| compound | symmetry | method | energy relative to the composition-weighted average of Ca2LaInSe4 and Ca2LaInS4 in their P2/m forms [meV/atom] |
|---|---|---|---|
| Ca2LaInSe3S | Pm | r2SCAN0 | 2.212 |
| Ca2 In1 La1 S2 Se2 | P2/m | r2SCAN0 | 7.922 |